Simulation summary

Crystal & Symmetry & Method & Remark & Result \\
\hline
InMnF3 & Ama2 & r2SCAN & not the ground state; doubtful & directionally averaged hole effective mass (harmonic mean) 2.854 m_0 \\
monoclinic ordered ZnSn$_{0.5}$Ge$_{0.5}$N$_2$ & Pc, monoclinic & r2SCAN & - & directionally averaged hole effective mass (harmonic mean) 0.431 m_0; ΔE$_{mix}$ vs. Pna21 ZnGeN$_2$ and Pna21 ZnSnN$_2$ 4.613 meV atom⁻¹ \\